First-principles data

Within rigid-ion Morse (force field), Mg2ZnO3 [Immm] (+4.5% biaxial strain in the (001) plane) is found to have a strain energy of 38.28 meV atom⁻¹ and a direction-averaged in-plane stress σip (positive for tension) of 13.65 GPa.
c-boron nitride (-3% uniaxial strain along [111]) was studied in CHGNet 0.3.0 (machine-learned potential), where its strain energy equals 10.70 meV atom⁻¹ and its stress along the uniaxial loading direction (positive for tension) equals -20.01 GPa.
MgZnO2 [P4mm] (+1.5% uniaxial strain along [001]) was studied in PET-OMAD-S (machine-learned potential), where its strain energy equals 1.207 meV atom⁻¹ and its stress along the uniaxial loading direction (positive for tension) equals 2.660 GPa.
Within PET-OMat-S (machine-learned potential), TaWCr2P4 [Amm2] (+2.25% shear strain between [100] and [010]) is found to have a strain energy of 3.771 meV atom⁻¹ and a shear stress of 3.822 GPa.
Al4As3Sb [Cm] (+1.5% biaxial strain in the (010) plane) was studied in GFN1-xTB (tight binding), where its strain energy equals 3.800 meV atom⁻¹ and its direction-averaged in-plane stress σip (positive for tension) equals 1.767 GPa.
Within optB88-vdW, LaPt5 [P6/mmm] (-0.8% uniaxial strain along [1-100]) is found to have a strain energy of 0.685 meV atom⁻¹ and a stress along the uniaxial loading direction (positive for tension) of -1.492 GPa.
Sc2AlN3 [Immm] (+0.5% biaxial strain in the (001) plane) was studied in PET-OMat-S (machine-learned potential), where its strain energy equals 0.781 meV atom⁻¹ and its direction-averaged in-plane stress σip (positive for tension) equals 2.356 GPa.
zincblende aluminum arsenide [F-43m] (-3% uniaxial strain along [111], other dimensions held) was studied in r²SCAN+D4, where its strain energy equals 10.28 meV atom⁻¹ and its stress along the uniaxial loading direction (positive for tension) equals -4.886 GPa.
Within PET-OMAD-S (machine-learned potential), InGaAsSb [Pmm2] (+0.75% biaxial strain in the (001) plane) is found to have a strain energy of 0.665 meV atom⁻¹ and a direction-averaged in-plane stress σip (positive for tension) of 0.502 GPa.
Within MACE-MPA-0 (machine-learned potential), Mo5Ag [P2/m] (+2% uniaxial strain along [001], other dimensions held) is found to have a strain energy of 5.962 meV atom⁻¹ and a stress along the uniaxial loading direction (positive for tension) of 5.759 GPa.
An ultrathin sheet of MoSe2 (molybdenum diselenide) (-0.5% biaxial strain in its plane) was studied in Stillinger-Weber (force field), where its strain energy equals 0.667 meV atom⁻¹ and its avg. in-plane σ2D (tension > 0) equals -0.687 N/m.
CdZnO2 [P-4m2] (-0.75% uniaxial strain along [100]) was studied in DFT-LDA, where its strain energy equals 0.152 meV atom⁻¹ and its stress along the uniaxial loading direction (positive for tension) equals -0.620 GPa.
LaYRu4Sb4 [C2/m] (+1.5% uniaxial strain along [001], other dimensions held) was studied in MACE-MPA-0 (machine-learned potential), where its strain energy equals 2.251 meV atom⁻¹ and its stress along the uniaxial loading direction (positive for tension) equals 2.199 GPa.
Within DFT-LDA, AlIn3N4 [Cm] (-2.25% biaxial strain in the (010) plane) is found to have a strain energy of 12.06 meV atom⁻¹ and a direction-averaged in-plane stress σip (positive for tension) of -5.990 GPa.
Within r²SCAN, In2GaP3 [Imm2] (+6.75% shear strain between [010] and [001]) is found to have a strain energy of 17.91 meV atom⁻¹ and a shear stress of 3.566 GPa.
BaTiO3 (BTO) [Amm2] (+2% biaxial strain in the (010) plane) was studied in GGA-PBEsol, where its strain energy equals 9.285 meV atom⁻¹ and its direction-averaged in-plane stress σip (positive for tension) equals 5.786 GPa.